First-principles data

1. In2BAsBi2 (P3m1), at 2 GPa: r²SCAN calculated band gap 0.00 eV
2. Mn2SiTeO7 (Cm): SCAN magnetic moment 0.73 μB per atom
3. WMoIrPt (Pmm2): SevenNet-0 (machine-learned potential) volume 15.4 Å³ per atom
4. AsO₄P (Cmcm, No. 63): r2SCAN+D3(BJ)-ATM formation energy -1.69 eV per atom